DFT results

With rev-vdW-DF2, we obtain for the reaction CuO(Cp)* → Cu(Cp)* + O* on Cu(111) (remark: this method puts whole depositions too far uphill) a reaction energy for separately adsorbed reactants and products of 0.03 eV.